DFT results

formula, system, theory, remark, result
gas-phase reaction HfCpCl3 + Si(OCH3)(OSiH3)3 → Hf(OSi(OSiH3)3)CpCl2 + CH3Cl, second reactant: a molecular model of a methoxy group; surface modeled: silica, PBE0-D3(BJ)//ωB97X-D3(BJ), not checked against measurements, ΔrH(298 K) -31.0 kJ/mol
gas-phase reaction SnMe(NMe2)3 + NH3 → SnMe(NH2)(NMe2)2 + HNMe2, -, PBE0-D3(BJ), not checked against measurements, "ΔH_rxn at 298 K 1.3 kJ/mol; reaction entropy ΔSr (298 K, 1 bar) 33 J/(mol K)"
the gas-phase abstraction Pt(CH3)2(cod) + H → Pt(CH2)(CH3)(cod) + H2, "cod: 1,5-cyclooctadiene", PBE0-D3(BJ)//ωB97X-D3(BJ), the same calculation in ωB97M-V missed its lab check on transition metals' reaction enthalpies, ΔrH(298 K) -24.8 kJ/mol
gas-phase reaction AlMe3 + H2O → AlMe2(OH) + CH4, -, PBE0-D3(BJ), not checked against measurements, "ΔH_rxn at 298 K -137.7 kJ/mol; reaction entropy ΔSr (298 K, 1 bar) -7 J/(mol K)"
gas-phase reaction SbH2(NEtMe) → SbH + HNEtMe, -, PBE0-D3(BJ), not checked against measurements, "ΔH_rxn at 298 K 71.0 kJ/mol; reaction entropy ΔSr (298 K, 1 bar) 147 J/(mol K)"
the gas-phase reaction Rh(hfac)(CO)2 → Rh(hfac)(CO) + CO, hfac: hexafluoroacetylacetonate, r²SCAN-D4//PBE0-D3(BJ), not checked against measurements, ΔrH(298 K) 242.6 kJ/mol
gas-phase reaction Al(CH3CH(CH3)O)(CH3)2 + Si(NH2)(OSiH3)3 → Al(CH3)2(NH2) + Si(OSiH3)3(OCH(CH3)2), second reactant: a molecular model of an amino group on oxide; surface modeled: silicon oxynitride, ωB97M-V//ωB97X-D3(BJ), not checked against measurements, ΔrH(298 K) -8.0 kJ/mol; free enthalpy of reaction ΔrG at 100 °C and 1 bar 3.7 kJ/mol; free enthalpy of reaction ΔrG at 200 °C and 1 bar 6.8 kJ/mol; free enthalpy of reaction ΔrG at 300 °C and 1 bar 9.9 kJ/mol; free enthalpy of reaction ΔrG at 400 °C and 1 bar 12.9 kJ/mol
gas-phase reaction TaCl4(NEt2) → TaCl4(NHEt) + C2H4, -, CCSD(T)//PBE0-D3(BJ), not checked against measurements, ΔH_rxn at 298 K 80.6 kJ/mol
the gas-phase reaction SiPh(OMe)3 → SiHPh(OMe)2 + HCHO, -, r²SCAN-D4//PBE0-D3(BJ), not checked against measurements, ΔH_rxn at 298 K 212.1 kJ/mol
gas-phase reaction Al(CH3CH(CH2)CH3)2(MeCp) → Al(CH3CH(CH2)CH3)(CH3CHCH2)(MeCp) + CH3, -, CCSD(T)//PBE0-D3(BJ), not checked against measurements, ΔrH(298 K) 335.4 kJ/mol
gas-phase reaction SiCl(CH3)3 + SiH(OSiH3)3 → Si(CH3)3(Si(OSiH3)3) + HCl, second reactant: a molecular model of a hydride; surface modeled: silica, PW6B95-D3(BJ)//ωB97X-D3(BJ), not checked against measurements, ΔrH(298 K) 122.1 kJ/mol
gas-phase oxygen transfer Ir(acac)(CO) + N2O → IrO(acac)(CO) + N2, acac: acetylacetonate, PW6B95-D3(BJ)//ωB97X-D3(BJ), the same calculation in ωB97M-V missed its lab check on transition metals' reaction enthalpies; strong spin-orbit coupling is left out, ΔrH(298 K) -214.8 kJ/mol
gas-phase reaction Al(N(CH3)2)2(dmap) → Al(CH3N(CH3)CH2CH(CH2)O)(N(CH3)2) + HN(CH3)2, dmap: 1-dimethylamino-2-propoxide, CCSD(T)//PBE0-D3(BJ), not checked against measurements, ΔrH(298 K) 208.0 kJ/mol
gas-phase reaction Si(OCH3)3(CH2CH2CH3) + Si(O)(OSiH3)3 → Si(OCH3)3(CHCH2CH3) + Si(OH)(OSiH3)3, "second reactant: a molecular model of a non-bridging oxygen, which is an Si-O radical; surface modeled: silica", PBE0-D3(BJ)//ωB97X-D3(BJ), not checked against measurements, ΔrH(298 K) -102.8 kJ/mol
gas-phase reaction cyclo[C(CCH)CHCHCHCHCH] → cyclo[C(CCH)CHCCCHCH] + H2, -, ωB97M-V//PBE0-D3(BJ), not checked against measurements, ΔrH(298 K) 404.9 kJ/mol
the gas-phase ligand exchange Rh(C2H4)2Cp + AlCl3 → Rh(C2H4)2Cl + AlCpCl2, -, PBE0-D3(BJ)//ωB97X-D3(BJ), not checked against measurements, ΔrH(298 K) 132.1 kJ/mol
the gas-phase reaction AlH(CH3)Br → Al(CH3)Br + H, -, RPBE//PBE0-D3(BJ), not checked against measurements, ΔrH(298 K) 317.1 kJ/mol
the gas-phase reaction cyclo[CH(CH2CH3)CH2CH2CH2CH2CH2] → cyclo[C(CH2CH3)CH2CH2CH2CH2CH] + H2, -, PBE0-D3(BJ), not checked against measurements, ΔrH(298 K) 123.1 kJ/mol; reaction entropy ΔS at T = 298 K and p = 1 bar 126 J/(mol K)
the gas-phase reaction MoF6 + cyclo[NHSiH2NHSiH2] → Mo(cyclo[NSiH2NHSiH2])F5 + HF, second reactant: a molecular model of a silazane ring of two Si; surface modeled: silicon nitride, CCSD(T)//ωB97X-D3(BJ), not checked against measurements; a structure keeps a stray imaginary mode, ΔrH(298 K) -20.0 kJ/mol
gas-phase reaction TaEt5 + NH3 → TaEt4(NH2) + C2H6, -, ωB97M(2)//PBE0-D3(BJ), not checked against measurements, ΔH_rxn at 298 K -108.5 kJ/mol
gas-phase reaction NiCl2 + N2H4 → Ni(NH2NH)Cl + HCl, -, PW6B95-D3(BJ)//ωB97X-D3(BJ), the same calculation in ωB97M-V missed its lab check on transition metals' reaction enthalpies; a ground state's spin is unsure, ΔrH(298 K) 48.5 kJ/mol
gas-phase reaction Al(CH3CH(CH2)CH3)2(hfac) → Al(CH3CH(CH2)CH3)(hfac)(CH3) + CH3CHCH2, hfac: hexafluoroacetylacetonate, ωB97M(2)//PBE0-D3(BJ), not checked against measurements, ΔrH(298 K) 81.0 kJ/mol
gas-phase reaction SiH3(NEt2) + H2O → SiH3(OH) + HNEt2, -, CCSD(T)//PBE0-D3(BJ), not checked against measurements, ΔH_rxn at 298 K -40.8 kJ/mol
gas-phase reaction MoEt5 → MoHEt4 + C2H4, -, r²SCAN-D4//PBE0-D3(BJ), not checked against measurements, ΔH_rxn at 298 K 92.5 kJ/mol